DFT results

According to r2SCAN+D3(BJ), WMoTe4 (Cm) has a lattice constant a of 14.30 Å, a lattice constant b of 3.542 Å, a lattice constant c of 6.136 Å, a density of 8.530 g/cm³, a mean distance to the nearest neighbour of 2.719 Å and a β of the conventional cell of 98.24 °.